Computed values

With r²SCAN, we obtain for a Zn atom (bonded to 4 O; 3.29 Å from the defect) at an O vacancy (charge 0; the missing O was bonded to 3 Ga; nearest metals Ga at 1.4 Å, Ga at 1.6 Å, Ga at 3.3 Å, Zn at 3.3 Å and Zn at 3.3 Å) in amorphous In-Ga-Zn-O (In:Ga:Zn = 1:3:2) (remark: not checked against measurements; a learned potential made the glass; with the core hole its sign may differ) a Zn 1s binding energy shift in the initial-state approximation, relative to the Zn mean in the pristine film of -0.10 eV and an initial-state Zn 1s core-level binding energy shift relative to the same atom in the defect-free structure of 0.09 eV.

Calculations on a Zn atom (bonded to 4 O; 3.48 Å from the defect) at an O vacancy (charge 0; the missing O was bonded to 3 In and 1 Ga; nearest metals In at 2.0 Å, Ga at 2.0 Å, In at 2.2 Å, In at 2.5 Å and Zn at 3.5 Å) in InGaZnO4 (amorphous, low density, 4.75 g/cm³) with r²SCAN (remark: not checked against measurements; a learned potential made the glass; with the core hole its sign may differ) yield a Zn 1s binding energy shift in the initial-state approximation, relative to the Zn mean in the pristine film of 0.23 eV and an initial-state Zn 1s core-level binding energy shift relative to the same atom in the defect-free structure of 0.06 eV.

With r²SCAN, we obtain for a Zn atom (with a share of the trapped electrons; neighbours O at 2.03, 2.03 and 2.04 Å; nearest metal Zn at 2.67 Å; 1.66 Å from the defect) at an O vacancy holding one H (charge -1; as H on metal; the missing O was bonded to 1 Ga and 2 Zn; nearest metals Zn at 1.6 Å, Zn at 1.7 Å, Zn at 2.1 Å, Zn at 2.2 Å and Zn at 3.3 Å) in amorphous In-Ga-Zn-O (In:Ga:Zn = 1:1:4) (remark: not checked against measurements; a learned potential made the glass; it may ionize in a larger cell; metals trap two of the electrons, and in HSE06 such forms are almost never as stable as charge +1; includes a lasting rearrangement of the glass; without the cell's charged background, about 0.2 eV higher per unit of positive charge; with the core hole its sign may differ) a Zn 1s binding energy shift in the initial-state approximation, relative to the Zn mean in the pristine film of 0.66 eV and an initial-state Zn 1s core-level binding energy shift relative to the same atom in the defect-free structure of 0.71 eV.

With r²SCAN, we obtain for a Zn atom (bonded to 4 O; 3.40 Å from the defect) at interstitial H (charge -1; as a hydroxyl; nearest metals Zn at 2.4 Å, In at 2.5 Å, Zn at 2.6 Å, In at 2.6 Å and Zn at 2.8 Å) in amorphous oxide of In and Zn in the atomic ratio 1:3 (remark: not checked against measurements; a learned potential made the glass; metals trap two of the electrons, and in HSE06 such forms are almost never as stable as charge +1; includes a lasting rearrangement of the glass; without the cell's charged background, about 0.2 eV higher per unit of positive charge; with the core hole its sign may differ) a Zn 1s binding energy shift in the initial-state approximation, relative to the Zn mean in the pristine film of -0.20 eV and an initial-state Zn 1s core-level binding energy shift relative to the same atom in the defect-free structure of 0.05 eV.